Calculated properties

Task: estimate the r2SCAN meta-GGA result for a Zn atom (neighbours O at 1.89 and 1.99 Å; H at 1.57 Å; nearest metal Zn at 2.94 Å; 1.57 Å from the defect) at an O vacancy holding one H (charge +1; as H on metal; the missing O was bonded to 1 Ga and 2 Zn; nearest metals Zn at 1.8 Å, Zn at 2.6 Å, Ga at 3.5 Å, Zn at 3.6 Å and Zn at 3.6 Å) in amorphous form of InGaZnO4 (remark: such values missed their lab check; a learned potential made the glass; includes a lasting rearrangement of the glass).
Answer: ⁶⁷Zn quadrupolar coupling constant C_Q 53.9 MHz and asymmetry parameter η of the electric field gradient tensor 0.52